Computed values

| crystal | system | functional | remark | E$_{rxn}$ (non-interacting reactants to non-interacting products) [eV] |
|---|---|---|---|---|
| H-covered AlN(0001) | reaction SiH2Cl2(g) + H* → SiH2Cl* + HCl(g) (exchange with a surface group; the molecule's Si atom gives one of its own H atoms to the leaving group, and takes the surface's) at a surface Al atom, H on three top atoms in four, 1.00 nm² cell | HSE06-D3(BJ)//r2SCAN+rVV10 | not checked against measurements; other bonds change too | -1.01 |